Q: What does r2SCAN+rVV10 give for tetragonal Ir3Ni (space group #123)?
A: The volume is 13.2 Å³ per atom.

Task: estimate the r2SCAN+D3(BJ) result for a two-dimensional (2D) nanosheet of hexagonal LaFI2 (space group #194) (1 ML).
Answer: mean distance to the nearest neighbour 2.903 Å, height between the outermost atoms 4.461 Å and lattice constant a 4.286 Å